Simulation summary

- one adsorbed platinum atom at a step with a triangular microfacet (B type) on the (0001) surface of cobalt: transition-state theory on RPBE (remark: the same calculation in r2SCAN+rVV10 missed its lab check on barriers; the adatom is metastable, as it's lower once it enters or rearranges the surface; the prefactor is assumed, and may be tenfold off) single-path rate of adatom descent at the step via atomic exchange at 25 °C 1.6e+10 s⁻¹, single-path rate of adatom descent at the step via atomic exchange at 100 °C 4.1e+10 s⁻¹
- isolated Ru adatom at the A-type step (square microfacet) of Ru(0001), with every third edge site occupied by Ge: transition-state theory on r2SCAN+rVV10 with PBEsol's prefactor (remark: this method missed its lab check on barriers; the program warned about an electronic state; functionals disagree on its spin; the slab's magnetism may be an artefact; the added element's arrangement is assumed; the prefactor is assumed, and may be tenfold off) single-path rate of adatom descent at the step via atomic exchange at 25 °C 14000 s⁻¹, single-path rate of adatom descent at the step via atomic exchange at 100 °C 680000 s⁻¹, single-path rate of adatom descent at the step via atomic exchange at 250 °C 5.6e+07 s⁻¹, single-path rate of adatom descent at the step via atomic exchange at 400 °C 6.5e+08 s⁻¹
- one Zr adatom at the A step of Rh(111), the step with a square microfacet: transition-state theory on PBEsol (remark: the same calculation in r2SCAN+rVV10 missed its lab check on barriers; the prefactor is assumed, and may be tenfold off) single-path rate of adatom descent at the step via atomic exchange at 25 °C 270000 s⁻¹, single-path rate of adatom descent at the step via atomic exchange at 100 °C 6.7e+06 s⁻¹, single-path rate of adatom descent at the step via atomic exchange at 250 °C 2.6e+08 s⁻¹, single-path rate of adatom descent at the step via atomic exchange at 400 °C 2e+09 s⁻¹
- one adsorbed magnesium atom at a step with a triangular microfacet (B type) on the (111) surface of copper: transition-state theory on r2SCAN+rVV10 (remark: this method missed its lab check on barriers; the prefactor is assumed, and may be tenfold off) single-path rate of adatom descent at the step via atomic exchange at 25 °C 1.2e+07 s⁻¹, single-path rate of adatom descent at the step via atomic exchange at 100 °C 1.4e+08 s⁻¹, single-path rate of adatom descent at the step via atomic exchange at 250 °C 2.1e+09 s⁻¹, single-path rate of adatom descent at the step via atomic exchange at 400 °C 9.7e+09 s⁻¹
- one Sb adatom at the A step of Ag(111), the step with a square microfacet: transition-state theory on PBEsol with r2SCAN+rVV10's prefactor (remark: the same calculation in r2SCAN+rVV10 missed its lab check on barriers; the prefactor is assumed, and may be tenfold off) single-path rate of adatom descent at the step via atomic exchange at 25 °C 8.6e+10 s⁻¹
- one adsorbed Au atom at a close-packed step edge of Au(100): transition-state theory on RPBE with r2SCAN+rVV10's prefactor (remark: the same calculation in r2SCAN+rVV10 missed its lab check on barriers; the prefactor is assumed, and may be tenfold off) single-path rate of adatom descent at the step via atomic exchange at 25 °C 18000 s⁻¹, single-path rate of adatom descent at the step via atomic exchange at 100 °C 770000 s⁻¹, single-path rate of adatom descent at the step via atomic exchange at 250 °C 5.4e+07 s⁻¹, single-path rate of adatom descent at the step via atomic exchange at 400 °C 5.8e+08 s⁻¹
- one adsorbed aluminum atom at a step with a triangular microfacet (B type) on the (0001) surface of magnesium: transition-state theory on PBEsol with r2SCAN+rVV10's prefactor (remark: the same calculation in r2SCAN+rVV10 missed its lab check on barriers; the adatom is metastable, as it's lower once it enters or rearranges the surface; the prefactor is assumed, and may be tenfold off; only a scale, as the barrier is under 3 kT) single-path rate of adatom descent at the step via atomic exchange at 25 °C 1.3e+12 s⁻¹, single-path rate of adatom descent at the step via atomic exchange at 100 °C 1.5e+12 s⁻¹, single-path rate of adatom descent at the step via atomic exchange at 250 °C 1.6e+12 s⁻¹, single-path rate of adatom descent at the step via atomic exchange at 400 °C 1.7e+12 s⁻¹
- one Bi adatom at the A step of Zn(0001), the step with a square microfacet: transition-state theory on r2SCAN+rVV10 (remark: this method missed its lab check on barriers; only a scale, as the barrier is under 3 kT) single-path rate of adatom descent at the step via atomic exchange at 25 °C 1.7e+11 s⁻¹, single-path rate of adatom descent at the step via atomic exchange at 100 °C 2.6e+11 s⁻¹, single-path rate of adatom descent at the step via atomic exchange at 250 °C 4.2e+11 s⁻¹, single-path rate of adatom descent at the step via atomic exchange at 400 °C 5.5e+11 s⁻¹
- one adsorbed ruthenium atom at a step with a triangular microfacet (B type) on the (0001) surface of hafnium: transition-state theory on PBEsol (remark: the same calculation in r2SCAN+rVV10 missed its lab check on barriers; the adatom is metastable, as it's lower once it enters or rearranges the surface; the prefactor is assumed, and may be tenfold off) single-path rate of adatom descent at the step via atomic exchange at 25 °C 1.7e+07 s⁻¹, single-path rate of adatom descent at the step via atomic exchange at 100 °C 2e+08 s⁻¹, single-path rate of adatom descent at the step via atomic exchange at 250 °C 3.2e+09 s⁻¹, single-path rate of adatom descent at the step via atomic exchange at 400 °C 1.5e+10 s⁻¹
- Ag/Nb(110), single adatom at a close-packed step: transition-state theory on r2SCAN+rVV10 with PBEsol's prefactor (remark: this method missed its lab check on barriers; the program warned about an electronic state; the slab's magnetism may be an artefact; the prefactor is assumed, and may be tenfold off) single-path rate of adatom descent at the step via atomic exchange at 25 °C 4e-05 s⁻¹, single-path rate of adatom descent at the step via atomic exchange at 100 °C 0.080 s⁻¹, single-path rate of adatom descent at the step via atomic exchange at 250 °C 460 s⁻¹, single-path rate of adatom descent at the step via atomic exchange at 400 °C 56000 s⁻¹
- Fe/Ir(100), single adatom at a close-packed step: transition-state theory on RPBE with r2SCAN+rVV10's prefactor (remark: the same calculation in r2SCAN+rVV10 missed its lab check on barriers; the prefactor is assumed, and may be tenfold off) single-path rate of adatom descent at the step via atomic exchange at 25 °C 4.6e-13 s⁻¹, single-path rate of adatom descent at the step via atomic exchange at 100 °C 4.8e-08 s⁻¹, single-path rate of adatom descent at the step via atomic exchange at 250 °C 0.025 s⁻¹, single-path rate of adatom descent at the step via atomic exchange at 400 °C 37 s⁻¹
- a single Pd adatom at a close-packed step of Al(100): transition-state theory on r2SCAN+rVV10 (remark: this method missed its lab check on barriers; the prefactor is assumed, and may be tenfold off) single-path rate of adatom descent at the step via atomic exchange at 25 °C 1.1e+06 s⁻¹, single-path rate of adatom descent at the step via atomic exchange at 100 °C 2.1e+07 s⁻¹, single-path rate of adatom descent at the step via atomic exchange at 250 °C 6.4e+08 s⁻¹, single-path rate of adatom descent at the step via atomic exchange at 400 °C 4.3e+09 s⁻¹